Simulation summary

## CoSn(PO4)2 (No. 11)
r2SCAN+U results
free path beyond which half of the heat is carried at 300 K by the Boltzmann equation in r2SCAN+U: 48.5 nm
share of the heat-carrying phonons' scattering that is by four-phonon collisions at 300 K by the Boltzmann equation in r2SCAN+U: 7.4 %
share of the lattice thermal conductivity in r2SCAN+U at 300 K that is left in grains of 50 nm: 52.7 %

## HgInPSe (No. 160)
r2SCAN+rVV10 results
density: 6.54 g/cm³
energy above competing phases: 29 meV/atom
cohesive energy: 2.72 eV/atom